{"formula": "4H-SiC", "sg": "P63mc", "case": "interstitial O, 4H polytype, charge -1, spin 1/2, about Cs symmetry, nucleus: C with 4 Si at 1.82 to 1.88 Å, 1.88 Å from the atom with the most spin", "xc": "hybrid DFT (HSE06)", "remark": "this charge is never the stable one; probably depends on the cell's size; rough, as it's sensitive to the k-mesh", "A(¹³C) principal value (smallest in magnitude) [MHz]": 25.2, "intermediate-magnitude principal value of the ¹³C hyperfine tensor [MHz]": 25.4, "¹³C hyperfine principal value Azz (largest in magnitude) [MHz]": 30.9, "core-polarization correction to the ¹³C Fermi-contact hyperfine coupling [MHz]": -0.68}
{"formula": "cubic diamond (carbon)", "case": "boron-vacancy complex (Vac(C)–B(C)), charge 0, spin 1/2, about Cs symmetry, nucleus: C with 4 C at 1.53 to 1.55 Å, 2.43 Å from the atom with the most spin, mean of 2 alike", "xc": "hybrid DFT (HSE06)", "remark": "may be spin-contaminated", "A(¹³C) principal value (smallest in magnitude) [MHz]": 22.1, "intermediate-magnitude principal value of the ¹³C hyperfine tensor [MHz]": 22.2, "¹³C hyperfine principal value Azz (largest in magnitude) [MHz]": 34.9, "core-polarization correction to the ¹³C Fermi-contact hyperfine coupling [MHz]": -4.02}